First-principles data

Crystal & Symmetry & System & Functional & Remark & Result \\
\hline
La4SbP2Se & P2/m & neutral Se-on-P antisite (site 1 of 2), 32-atom cell & DFT (r2SCAN) & - & average nearest-neighbor outward relaxation at the defect site 0.085 angstrom; maximum host-atom displacement Δr$_{max}$ 0.089 angstrom \\
La$_2$SbSe & #166 & - & DFT (PBEsol) & - & elastic constant C$_{13}$ 52.87 GPa; elastic constant C$_{33}$ 88.94 GPa; elastic constant C$_{44}$ 56.54 GPa; VRH Poisson's ratio 0.275; longitudinal sound velocity v$_l$ (polycrystalline) 4.150 km s⁻¹; polycrystalline shear wave velocity 2.313 km s⁻¹ \\
BiGaO$_3$ & #148 & (11$\bar{2}$0) surface plane, 5.2 Å thick & HISS & - & ionization energy 7.76 eV \\
Co2Pt3Cu & P4/mmm & - & AM05 & - & density of electronic states g(E) within roughly 0.2 eV on either side of the Fermi level 0.932 states/eV per atom; spin polarization near the Fermi level -56.45 %; largest local magnetic moment (spin contribution) 1.896 μB \\
Sr$_5$Au$_4$Ge & #123 & (1 1 0) surface plane, 10.6 Å thick & hybrid DFT (HSE06) & - & work function Φ 2.68 eV \\
MoVS$_2$Se$_2$ & #6 & - & HSE06+D3(BJ) & - & density of electronic states g(E) within roughly 0.4 eV on either side of the Fermi level 0.024 states/eV per atom; spin polarization near the Fermi level 1.20 %; largest local magnetic moment (spin contribution) 1.173 μB \\
akimotoite (MgSiO3) & R-3 & Y substituting for Mg, 1 in 8 & DFT (r2SCAN) & doubtful: the run may have ended in a false, metastable or unconverged electronic or spin state & net spin magnetic moment per cell 0.926 μB; largest local magnetic moment (spin contribution) 0.328 μB \\
ordered Ti$_2$Sn$_{0.5}$Si$_{0.5}$N & #187 & neutral Sn-on-Ti antisite defect (Sn$_\text{Ti}$) (site 2 of 2), 32-site supercell & optPBE-vdW & - & density of electronic states g(E) within roughly 0.4 eV on either side of the Fermi level 0.590 states/eV per atom \\
YAlCO & #186 & (11$\bar{2}$0) surface plane, 3.4 Å thick & DFT (r2SCAN) & - & E$_{surf}$ 1.46 J m⁻² \\
YHfN$_2$ & #166 & (11$\bar{2}$0) surface plane, 4.9 Å thick & optB88-vdW & doubtful: it includes the strain energy of another functional's geometry & E$_{surf}$ 2.88 J m⁻² \\
RuS (ruthenium monosulfide) & - & neutral Ru vacancy (V$_\text{Ru}$) in a sheet, 36-site supercell & HISS & doubtful & work function Φ 4.88 eV \\
ordered In$_{0.25}$Al$_{0.75}$As$_{0.75}$Sb$_{0.25}$ & #160 & (11$\bar{2}$0) surface plane, 10.4 Å thick & WC & - & calculated energy band gap 0.66 eV \\